Simulation summary

| compound | symmetry | system | theory | remark | result |
|---|---|---|---|---|---|
| AbA/BcB/CaC/AcA-stacked 4-layer MoSe2 | - | atomic planes listed from the bottom, A/B/C for anions and a/b/c for cations | rev-vdW-DF2 | not checked against measurements | calculated energy gap 0.9 eV |
| Ru2Al3 | I4/mmm | Os2Al3-type structure, in tension along [001], other stresses relaxed | DFT (r2SCAN) | - | ΔV/V0 at 15% tensile strain 7.9 %; ΔV/V0 at 16.2% tensile strain 8.7 %; ΔV/V0 at 17.5% tensile strain 9.8 %; ΔV/V0 at 20% tensile strain 12.0 % |
| 4H-SiC | P63mc | interstitial Zn, in the lowest form on its migration path | DFT (r2SCAN) | a rival form or path lies close; not checked against measurements | relaxation volume in charge state 0 15.3 Å³ |
| the gas-phase reaction Ru(cyclo[CHCHCHCHN])(EtCp) + C6H5OH → Ru(OC6H5)(EtCp) + cyclo[CHCHCHCHNH] | - | second reactant: a molecular model of a phenolic hydroxyl; surface modeled: an oxidised carbon mask, or a resist | ωB97X-D3(BJ) | - | ΔS‡ (298 K, 1 bar, singlet path, vs. separated reactants) -180.3 J/(mol K); zero-point energy correction to the activation enthalpy from separated reactants (singlet pathway) -9.7 kJ mol⁻¹ |
| free pair of neutral chlorine and rubidium atoms | - | lowest state found, impact parameter b = 0, vs. Ecm | scalar-relativistic ωB97M-V | not checked against measurements | minimum interatomic separation R_min in a collision at 1 eV 1.946 Å; minimum interatomic separation R_min in a collision at 3 eV 1.862 Å; minimum interatomic separation R_min in a collision at 10 eV 1.669 Å; minimum interatomic separation R_min in a collision at 30 eV 1.387 Å; minimum interatomic separation R_min in a collision at 100 eV 1.065 Å; minimum interatomic separation R_min in a collision at 300 eV 0.789 Å |
| Ge (Fd-3m) with C on 0.781% of the Ge sites (3.4×10²⁰ cm⁻³) | - | periodic array of neutral dopants, at the undoped r2SCAN lattice, no spin-orbit coupling, conduction band edge taken at L | LAK on r²SCAN geometries | not checked against measurements | Ec(Γ) − E_CBM in the undoped host 0.032 eV; Γ-valley energy relative to the conduction band edge (doped minus undoped) -0.109 eV; Δ-valley energy at 0.81 Γ–X relative to the CBM (undoped) 0.301 eV; doping-induced shift of the conduction band valley at 0.81 of the way from Γ to X relative to the band edge 0.019 eV |
| gas-phase reaction Mo(PhEt)(CO)3 → Mo(CO)3 + PhEt | - | PhEt: ethylbenzene | r²SCAN-D4//PBE0-D3(BJ) | not checked against measurements | bond-breaking enthalpy at 298 K 253.2 kJ mol⁻¹ |
| tetragonal (P42/nmc) ZrO2 with La on 6.25% of the cation sites and compensating vacancies on 1.56% of the O sites | - | clamped to the polar phase's (111) plane at 0% biaxial strain, in its own lowest orientation, one quasi-random Zr30La2O63 cell | DFT (r2SCAN) | not checked against measurements | mean high-frequency relative permittivity 5.00 |
| monoclinic hafnium(IV) oxide | - | point defect Au_Hf, charge 0, spin 1/2, about C1 symmetry, nucleus: O with 3 Hf at 2.06 to 2.16 Å and 1 O at 2.36 Å, 2.36 Å from the atom with the most spin | hybrid DFT (HSE06) | this charge is never the stable one | ¹⁷O A-tensor eigenvalue of smallest magnitude -5.23 MHz; ¹⁷O principal hyperfine coupling constant (middle by magnitude) -5.95 MHz; principal component of A(¹⁷O) with the largest absolute value -95.6 MHz; core contribution to the ¹⁷O Fermi contact term 25.4 MHz |
| amorphous In-Zn oxide (In:Zn = 1:3) | - | O atom (bonded to 1 In and 3 Zn at 1.98 to 2.12 Å), defect-free, quenched sample 4 | r²SCAN with semicore states | such values missed their lab check; a learned potential made the glass; the sign means little, as η is near 1 | ¹⁷O quadrupolar coupling constant C_Q 1.27 MHz |
| Σ37 (610)[001] symmetric tilt grain boundary in bcc W | - | - | DFT (r2SCAN) | not checked against measurements | separation energy 6.07 J/m² |
| substitutional Gd_Zr defect at the (100) 180° domain wall of Pca2_1 ZrO2 | - | with the tetragonal pattern reversed and the polar layers in register, charge -1, defect at (0, 0, 0) of the non-polar parent's cell, one defect per 51 Å² of wall | LDA on r²SCAN+rVV10 geometries | not checked against measurements; uncorrected for its images' field, which can attract the wall | domain-wall binding energy of the defect (positive = bound) 0.157 eV; absolute energy difference between the two domains 0.000 eV |
| reaction GeH3F(g) + e⁻ → GeH3⁺(g) + F⁻(g) + e⁻ | - | - | r²SCAN-D4//ωB97X-D3(BJ) | not checked against measurements | 0 K thermochemical threshold energy 10.13 eV |
| clean Cu(111) vs. amorphous SiO2 with 4.1 OH/nm² | - | initial uptake of HfCl4 after the inhibitor CF3COOH (100 Pa; a layer with a one-molecule gap in each cell wherever it stays), partial pressure of the precursor: 10 Pa | transition-state theory on optB88-vdW//r²SCAN+rVV10 (no better than guessing on published processes) | r2SCAN+rVV10 missed its lab check on sticking probabilities; first steps on ideal surfaces, not a film's selectivity; one patch of a glass that a learned potential made; the limits are for a further step that takes 1 s or no time; the slab has a lower form; this approach missed its lab check on selectivity; uptake on Cu(111) is rough | lower estimate of log10 of the relative uptake rate, Cu(111) vs. SiO2, at T = 150 °C -2.9; upper limit of log10(R_Cu(111)/R_SiO2) for uptake at 150 °C -1.2 |
| wurtzite GaN(0001) film sandwiched between two W(110) electrodes under short-circuit boundary conditions | - | 8 cation planes thick, bcc W strained to fit the film, single domain | r²SCAN+rVV10 | not checked against measurements | minimum principal strain of the electrode matched to the film (tensile positive) 0.9 %; upper principal value of the electrode's lattice-mismatch strain when fitted to the film (positive if stretched) 3.0 % |
| gaseous SeH(iPr) | - | name: hydrido(isopropyl)selenium | ωB97M-V without VV10//ωB97X-D3(BJ) | - | μ 1.58 D |